First-principles data

At the DFT (PBEsol) level, LaNi2Ge (space group Cmcm, No. 63) (+0.8% equibiaxial strain in (001)) shows an average DOS within approximately ±0.2 eV of the Fermi level of 0.745 states/eV per atom, a ΔE vs. the undeformed cell of 0.914 meV/atom and a ⟨σ∥⟩ (tension positive) of 1.122 GPa.
According to r2SCAN meta-GGA, Ni2Rh2Al5Si3 (space group Fmm2) has a heat of formation of -0.60 eV per atom.
According to WC, a two-dimensional structure of ScGeBiTe4 (remark: doubtful) has a conduction band minimum below the vacuum level of 4.87 eV.
According to DFT (PBEsol), CaPdSn6 (space group P4/mmm, No. 123) has a 589 nm reflectivity of 68.88 %, a n at 589 nm of 2.860, an extinction coefficient at 589 nm of 4.676, a n at 193 nm of 0.500 and an extinction coefficient at 193 nm of 1.984.
At the r2SCAN meta-GGA level, CoPt5Cu4 (space group P4/mmm, No. 123) shows a magnetic moment per atom of 0.27 μ_B/atom.
At the MACE-MPA-0 (machine-learned potential) level, Bi2TeO6 (space group Cmce, No. 64) (uniaxial strain ∥ [010]: +1%) shows a ΔE vs. the undeformed cell of 0.400 meV/atom and an axial stress under uniaxial loading (tensile positive) of 0.934 GPa.
At the r²SCAN+rVV10 level, Y2Sb2Te3 (space group R-3m, No. 166) shows a calculated density of 5.753 g/cc, an avg. NN distance rNN of 3.014 Å, a cell length a of 4.034 Å, a c lattice constant of 49.40 Å and a ⟨dNN⟩ (Y site, 3-fold coordination) of 2.967 Å.
According to PET-OMat-S (machine-learned potential), MnFe8Co3Pt4 (space group P4mm, No. 99) has a heat of formation of -0.09 eV per atom.
According to mBEEF, Fe5Pb (space group P-3m1) (spins ferromagnetic) has a magnetic moment per atom of 2.21 μ_B/atom.
At the DFT (PBEsol) level, ZrTiCo2 (space group Fm-3m, No. 225) (-1.6% equibiaxial strain in (111)) shows a mean atomic volume of 14.0 Å3/atom.
According to r2SCAN meta-GGA, BaCuTeO6 (space group P312, No. 149) has a heat of formation of -1.44 eV per atom.
At the MACE-MPA-0 (machine-learned potential) level, HfZrIrCo (space group F-43m, No. 216) (remark: not the ground state) shows a longitudinal wave speed cL in a polycrystal of 4.178 km s⁻¹, a transverse sound velocity vt of the polycrystalline aggregate of 1.793 km s⁻¹ and a Debye temperature ΘD from the average sound velocity of 233.9 K.
At the EAM (force field) level, Co3CuAl2 (space group P3m1, No. 156) (external pressure of 4.5 GPa) (remark: doubtful: it relaxed to a cell whose proportions differ from the given one's by over 8%) shows a mean atomic volume of 12.3 Å3/atom.
At the r2SCAN meta-GGA level, MgRuO4 (space group I41/amd, No. 141) shows an optical absorption threshold at 10 per micron of 1.245 eV, a 589 nm reflectivity of 15.87 %, a n at 589 nm of 2.305, an extinction coefficient at 589 nm of 0.188, a n at 193 nm of 1.684 and an extinction coefficient at 193 nm of 1.093.
At the DFT (PBEsol) level, Al6BAs7 (space group R3m, No. 160) shows a heat of formation of -0.27 eV per atom.
At the TM level, CdSc2O4 (space group P-42m, No. 111) shows a heat of formation of -2.54 eV per atom.
At the r2SCAN meta-GGA level, FeCo15Ni4 (space group P4/mmm, No. 123) shows a mean atomic volume of 10.8 Å3/atom.
According to SOGGA, Ti2IrPtNi2Ga2 (space group P-4m2, No. 115) has a heat of formation of -0.68 eV per atom.
According to SevenNet-0 (machine-learned potential), MgHfSi2O7 (space group C2, No. 5) has a heat of formation of -3.05 eV per atom.
According to r2SCAN meta-GGA, Tl2TeO4 (space group I4/mmm) has a lowest optical phonon frequency at Γ (imaginary shown as negative) of 30.79 cm-1.
According to HSE06 hybrid DFT, MgCd4Zn2Te7 (space group Imm2) (-1% uniaxial strain along [100]) has a calculated minimum direct band gap of 1.806 eV.
According to rVV10, Mo2Re2S7Se (space group P3m1, No. 156) (external pressure of 1 GPa) has an average DOS within approximately ±0.4 eV of the Fermi level of 0.558 states/eV per atom.
According to TM, DyNi2Pb (space group Fm-3m, No. 225) has a calculated band gap of 0.00 eV.
According to HISS, Zn2SnSiO6 (space group R3, No. 146) has a calculated band gap of 5.46 eV.
According to r2SCAN meta-GGA, AlSiO3 (space group P-31m, No. 162) (uniaxial strain ∥ [1-100]: +2%) has a directionally averaged hole effective mass (harmonic mean) of 0.852 m0, a ΔE vs. the undeformed cell of 4.313 meV/atom and an axial stress under uniaxial loading (tensile positive) of 6.358 GPa.
At the PET-OMat-S (machine-learned potential) level, BeHg3STe3 (space group Amm2, No. 38) shows a mean atomic volume of 30.4 Å3/atom.
At the HSE06 hybrid DFT level, Pb2Sn2HgS5 (space group Cm, No. 8) (+1.5% equibiaxial strain in (001)) shows a mean atomic volume of 26.5 Å3/atom.
According to SevenNet-0 (machine-learned potential), FeCo2Pt5Ni2 (space group P2/m, No. 10) has a Voigt–Reuss–Hill shear modulus of 70.18 GPa, an E_VRH of 190.5 GPa, a Poisson's ratio (Hill) of 0.357, a longitudinal wave speed cL in a polycrystal of 4.490 km s⁻¹, a transverse sound velocity vt of the polycrystalline aggregate of 2.115 km s⁻¹ and a Debye temperature ΘD from the average sound velocity of 298.3 K.
According to r2SCAN meta-GGA, Pb8S5Se3 (space group Cm, No. 8) (Cm ordering, 42% unlike pairs) (remark: doubtful) has an average electron effective mass of 0.16 m0.
At the HSEsol level, CaCoS2O8 (space group C2/m, No. 12) (parallel spin alignment) shows a magnetic moment per atom of 0.25 μ_B/atom.
According to rVV10, Ba4Bi2S (space group I4/mmm, No. 139) (external pressure of 1.5 GPa) has a calculated band gap of 0.51 eV.
According to DFT (PBEsol), CoRh3Bi4S4 (space group R3) has a mean atomic volume of 18.6 Å3/atom.